{"formula": "Ag2Ti2VO6(PO4)", "sg": "C2, #5", "case": "(111) facet", "xc": "r2SCAN+rVV10", "surface energy σ [J m⁻²]": 0.9}
{"formula": "Tl2RuO4", "sg": "Pnma, #62", "xc": "DFT (r2SCAN)", "largest site-resolved magnetic moment [μB]": 0.76, "magnetic polarization J [T]": 0.00, "energy gain of the FM state over the most stable alternative spin configuration [meV per magnetic atom]": -11}